Computed values

CaMnFeGe₂ (I4̄m2) by GGA-PBEsol -> DOS within ~0.4 eV of EF 0.602 states/eV per atom, DOS spin polarization near EF -30.80 %, highest spin moment of any atom 2.214 Bohr magnetons
Si₈CGe₇ (Pm), Ga-for-Si substitution (Ga_Si) (site 4 of 8), 12.5% Ga by r²SCAN -> DOS within ~0.4 eV of EF 0.142 states/eV per atom
V₄CrFe₃ (P4/mmm) by LDA -> DOS within ~0.4 eV of EF 1.256 states/eV per atom, DOS spin polarization near EF 21.22 %, highest spin moment of any atom 0.742 Bohr magnetons
Ni2CuAl3 (P21/m), neutral O interstitial, 24-atom cell by r2SCAN+rVV10 -> DOS within ~0.4 eV of EF 0.283 states/eV per atom